crystal; space group; case; theory; remark; result
AlAs (aluminum arsenide); -; interstitial copper (Cu_i); r2SCAN with HSE06 band edges; "a lower state may be missing; a charge may not be stable"; lowest stable defect charge state -1 e
gas-phase reaction Ru(CH2CHCHCH2)(PhEt) → Ru(PhEt) + CH2CHCHCH2; -; PhEt: ethylbenzene; a collision-limit estimate on r2SCAN-D4//PBE0-D3(BJ) with Lindemann falloff; "not checked against measurements; the products need a change of spin"; upper-limit log10 k (k in s⁻¹) at 300 °C with 100 Pa of N2 as bath gas -12.1
the reaction SiH3* → SiH2* + H* on Ir(111); -; -; optB88-vdW//rev-vdW-DF2; not checked against measurements; reaction energy with each species adsorbed separately -0.97 eV
gas-phase DEA reaction HfH2F + e⁻ → HfHF + H⁻; -; -; CCSD(T)//ωB97X-D3(BJ); "not checked against measurements; a structure keeps a stray imaginary mode"; Eth (thermochemical, 0 K) 2.40 eV
Pd3Si-terminated Fe2P-type Pd2Si(0001) / 7.4 Cl atoms per nm² / Pd3Si2-terminated Fe2P-type Pd2Si(0001) junction; -; listed from the bottom up, close-packed rows parallel, the two leads aligned; LAK + Landauer transport; "the same calculation in r2SCAN missed its lab check on sharp joins of pure metals; an idealized interface"; "RA 8.47 fΩ m²; mean electron reflection probability 80.2 %; conductance per area from the Landauer formula 0.09469 ×10¹⁵ S/m²"
extra zinc atom in a low-density model of amorphous SiO2; -; charge 0, mean over cells; PBEsol on r2SCAN geometries; "not checked against measurements; the glass is a bond-switching model"; Em for migration 10 Å away from the lowest-energy site 0.25 eV
amorphous InGaZnO4; -; "In atom (bonded to 6 O; 3.90 Å from the defect) at an O vacancy (charge 0; the missing O was bonded to 2 In and 1 Zn; nearest metals In at 1.7 Å, In at 2.0 Å, Zn at 2.6 Å, Ga at 3.4 Å and Ga at 3.7 Å)"; r²SCAN; "not checked against measurements; a learned potential made the glass; with the core hole its sign may differ"; "initial-state contribution to the In 1s binding energy shift from the average over In atoms in the defect-free film -0.15 eV; initial-state ΔBE(In 1s) vs. the same atom without the defect -0.09 eV"
reaction AlH2(Cp)* → AlH2* + (Cp)* on Al-terminated θ-CuAl2(001); -; -; r2SCAN+rVV10//rev-vdW-DF2; the same calculation in rev-vdW-DF2 missed its lab check; "reaction barrier measured from the adsorbed reactant 0.36 eV; apparent activation energy relative to the gas-phase reactant -1.66 eV"
(111) surface of silicon with one Br atop every top-layer Si atom; -; etch step (*Si)3SiBr + Br(g) → (*Si)2SiBr2 + *Si• (Br• breaking the Si-Si back bond), 1.15 nm² cell; r2SCAN+rVV10; "its electronic state is in doubt; the saddle covers only part of the step"; zero-point correction to the activation barrier from the adsorbed state -0.05 eV
decomposition of surface-bound CH2CHCCH to surface-bound CHCHCCH and hydrogen adatom on Ru(10-15); -; -; rev-vdW-DF2; this method missed its lab check; "reaction barrier measured from the adsorbed reactant 0.49 eV; apparent activation energy relative to the gas-phase reactant -3.69 eV"
gas-phase dissociative electron attachment e⁻ + GeCl3(NHtBu) → GeCl2(NHtBu)⁻ + Cl; -; -; ωB97M-V//ωB97X-D3(BJ); not checked against measurements; Eth (thermochemical, 0 K) 0.72 eV
α-Al2O3; R-3c; N on O's site next to a vacancy of O, charge 0, spin 1/2, about C1 symmetry, nucleus: N with 4 Al at 1.83 to 1.88 Å, part of the defect, 4.12 Å from the atom with the most spin; DD-PBE0 on HSE06 geometries; -; "¹⁴N isotropic hyperfine coupling constant 12.8 MHz; dipolar hyperfine coupling T of ¹⁴N (A∥ = A_iso + 2T) 3.17 MHz; CQ(¹⁴N) 1.26 MHz; net unpaired spin inside the atomic Voronoi polyhedron 0.063 electrons"
first transition state in the aqueous cleavage of the Si-N bond of Si(NH2)F2-N(SiH3)2 (a cluster model of silicon nitride) by F⁻; -; "3 further explicit waters, etchant at 1 mol/L, associative path; at this point: Si-F forms"; B3LYP-D4/C-PCM; -; "distance between the central Si and the leaving N 1.700 Å; magnitude of the imaginary frequency ν‡ 42 cm^-1; incipient Si–F bond length 3.180 Å; forming bond–leaving group bond angle 79 °"
amorphous MoO3 surface bearing 4.1 OH groups per square nanometer, a model of the native oxide on Mo metal; -; "HfCl4 adsorbed on a full inhibitor layer of aniline (bound by aniline + OH* → C6H6N* + H2O; 2.7 per nm²), less one molecule per cell,, 1.46 nm² cell"; transition-state theory on rev-vdW-DF2//r2SCAN+rVV10; "not checked against measurements; one patch of a glass that a learned potential made; with estimated vibrations"; "Arrhenius Ea for molecular desorption at 250 °C 1.14 eV; log10 of the molecular desorption rate constant in s⁻¹ at 150 °C 4.2; log10 of the molecular desorption rate constant in s⁻¹ at 250 °C 6.9; log10 of the molecular desorption rate constant in s⁻¹ at 350 °C 8.6"
Ge–H bond rupture in aqueous medium with F⁻ as the etching species (SiGe represented by the cluster GeH(SiH3)F–H); -; 3 further explicit waters, etchant at 1 mol/L, associative path; ωB97M-V/C-PCM//B3LYP-D4; this method missed its lab check; "G_rel of the reactant complex (RC) at 25 °C, with the infinitely separated reactants set to zero 42.2 kJ/mol; free energy of TS1 with respect to the isolated reactants at 25 °C (Ge–O formation with 2 H transfers) 53.9 kJ/mol; relative Gibbs energy of the intermediate adduct (25 °C, separated reactants taken as zero) 29.8 kJ/mol; Gibbs energy of the second transition state relative to the separated reactants (Ge-F forms, Ge-H breaks and 2 H transfers, 25 °C) 140.7 kJ/mol; ΔG of the product complex vs. separated reactants (25 °C) -16.0 kJ/mol"
Cu2O(100) with 5.6 bridging OH/nm² (model of native copper oxide); -; "reaction [C4H9O3P]H* + HfCl4 → [C4H9O3P]HfCl3* + HCl at a full inhibitor layer of butylphosphonic acid (bound by BuPO3H2 + OH* → PC4H10O3* + H2O; 5.6 per nm²), 1.43 nm² cell"; HSE06-D3(BJ)//r2SCAN+rVV10; "not checked against measurements; from a constrained structure, not a true saddle"; "apparent activation energy relative to the separated reactants 4.13 eV; barrier height measured from the adsorbed state 4.50 eV"